With DFT (PBE), we obtain for an atomically thin sheet of HfZrSe₂S₂ (remark: doubtful: it includes the strain energy of another functional's geometry) a ΔE_mix vs. isostructural 2D HfZrS₄ and 2D HfZrSe₄ of 0.895 meV atom⁻¹.